Computed values

monoclinic La₂Ti₂O₇ (C2/m, No. 12) / r2SCAN+rVV10 (remark: doubtful) / electron effective mass m*: 2.29 m_e
tetragonal Ca₈PdAu₅ (I-4, No. 82) / rSCAN / DOS near E_F (about ±0.4 eV): 0.499 states/eV per atom
monoclinic Sr₅N₂Se₂ (C2/m, No. 12) / DFT-HSE06 / calculated VBM–CBM gap: 1.53 eV
tetragonal Cs₂MoOF₅ (I4mm, No. 107) / DFT-r2SCAN / electron effective mass m*: 5.58 m_e